Simulation summary

According to r2SCAN with HSE06 band edges, Nb at the Hf position in cubic HfV2O7 (Pa-3, #205) (growth conditions giving the lowest defect formation energy) (remark: further charges may be stable) has a defect formation enthalpy with the Fermi energy at midgap of -0.91 eV.